First-principles data

[r2SCAN+rVV10] Sb₂Te₃(0001)/Li₂CeP₂(0001) interface: work of interfacial separation = 0.428 J m-2, d_min (film–substrate) = 3.24 Å, interfacial dipole energy = 0.847 eV
[r2SCAN+rVV10] SrNb₂O₆(010)/PbSe(110) interface: work of interfacial separation = 0.551 J m-2, d_min (film–substrate) = 2.62 Å, interfacial dipole energy = -0.361 eV
[r2SCAN+rVV10] YGe₃(021)/SiGe(110) interface (remark: this method failed a lab check: work of separation): work of interfacial separation = 1.77 J m-2
[r2SCAN+rVV10] TaS₂(0001)/InTe(111) interface: work of interfacial separation = 0.795 J m-2, d_min (film–substrate) = 2.56 Å, ΔΦ (film relative to the substrate) = 2.02 eV
[r2SCAN+rVV10] ZnGeO₃(0001)/CsO(010) interface: work of interfacial separation = 0.984 J m-2, d_min (film–substrate) = 1.95 Å, interfacial dipole energy = 1.51 eV
[r2SCAN+rVV10] In(101)/CaF₂(111) interface (remark: this method failed a lab check: work of separation): work of interfacial separation = 0.289 J m-2
[r2SCAN+rVV10] Li₂O(111)/CaF₂(111) interface: work of interfacial separation = 0.312 J m-2, d_min (film–substrate) = 2.10 Å, interfacial dipole energy = 0.0130 eV
[r2SCAN+rVV10] KHgF₃(110)/RbSmS₂(101̄4) interface: work of interfacial separation = 0.964 J m-2, d_min (film–substrate) = 2.17 Å, interfacial dipole energy = 0.957 eV
[r2SCAN+rVV10] YAlO₃(001)/YTaO₄(001) interface: work of interfacial separation = 2.22 J m-2, d_min (film–substrate) = 1.84 Å, interfacial dipole energy = -1.08 eV
[r2SCAN+rVV10] F-43m CdTe(110) on P41212 MgAs4(100): work of interfacial separation = 0.333 J m-2, d_min (film–substrate) = 2.62 Å, interfacial dipole energy = 0.292 eV
[r2SCAN+rVV10] In(110)/ScNbO₄(110) interface, lattice match 2 (remark: this method failed a lab check: work of separation): work of interfacial separation = 0.393 J m-2
[r2SCAN+rVV10] In(001)/SiGe(110) interface (remark: this method failed a lab check: work of separation): work of interfacial separation = 1.47 J m-2
[r2SCAN+rVV10] P42/mnm MoO2(100) on P21/c Ca3WO6(10-1) (remark: this method failed a lab check: work of separation): work of interfacial separation = 1.89 J m-2
[r2SCAN+rVV10] P213 RuSi(110) on P42/mnm SnO2(100): work of interfacial separation = 2.25 J m-2, d_min (film–substrate) = 1.63 Å, interfacial dipole energy = -0.697 eV
[r2SCAN+rVV10] Ir(001)/CaO(001) (rock salt structure) stack (remark: this method failed a lab check: a work of adhesion's change between two substrates): work of separation (WoS) = 1.25 J m-2, work of adhesion (capped at twice the metal surface energy) = 1.25 J m-2, angle of contact = 130 °
[r2SCAN+rVV10] Fm-3m Au(100) on Fm-3m CdO(100) (remark: this method failed a lab check: work of separation): work of interfacial separation = 1.27 J m-2